crystal & functional & net spin moment [μB per atom] & lab value \\
\hline
rock-salt EuO & LAK & 3.5 & saturation moment per atom = 3.4 μB (NaCl type, 0 K) \\